Simulation summary

PBE run on ordered Si₀.₅Ge₀.₅ (No. 166), +1% biaxial strain in the (0001) plane finished: out-of-plane strain normal to (0001) = -0.364 %
r²SCAN+D3(BJ) run on ordered Ti₀.₅Zr₀.₅S₂ (No. 164), +1.2% biaxial strain in the (0001) plane finished: unit-cell edge length a = 3.591 Å, c-axis length = 22.86 Å, crystal density = 3.477 g/cm3, ⟨dNN⟩ = 2.504 Å, shortest bond length from Zr to its first coordination sphere = 2.546 Å, longest Zr bond length in the first coordination shell = 2.546 Å
WC run on intermetallic NiAg₇ (No. 65) finished: calculated energy gap = 0.00 eV
PBE run on indium gallium aluminum oxide In₂GaAlO₆ (No. 146), at 2.5 GPa finished: unit-cell edge length a = 5.240 Å, c-axis length = 13.68 Å, crystal density = 6.465 g/cm3, ⟨dNN⟩ = 1.967 Å, shortest bond length from Ga to its first coordination sphere = 1.957 Å, longest Ga bond length in the first coordination shell = 2.116 Å
PBE+D3(BJ) run on NaCu2 (P6/mmm) finished: DOS within ~0.2 eV of EF = 0.281 states/eV per atom
PW91 run on ZrNbF6 (Fm-3m), +0.5% biaxial strain in the (111) plane finished: cell volume per atom = 18.3 Å3/atom
PBE+U run on calcium copper vanadium oxide Ca₃CuVO₆ (No. 15) finished: maximum atom-resolved spin moment = 0.980 μ_B
CHGNet 0.3.0 (machine-learned potential) run on zinc-blende GaN (No. 216) finished: total energy per atom referenced to the wurtzite (B4) structure = 9.60 meV per atom
r2SCAN run on ordered W₀.₆₂₅Mo₀.₃₇₅ (No. 3) finished: cell volume per atom = 15.9 Å3/atom
PBE run on SiGe3N4O2 (P1) finished: cell volume per atom = 13.7 Å3/atom
PBEsol run on In₃P₂As (No. 25) finished: cell volume per atom = 26.3 Å3/atom
PBEsol run on MoSe2, sheet, -3% biaxial strain in its plane finished: electron affinity χ = 3.81 eV